Computed values

* VMoSi2Ge2 (space group Aem2): r2SCAN bulk elastic modulus 179 GPa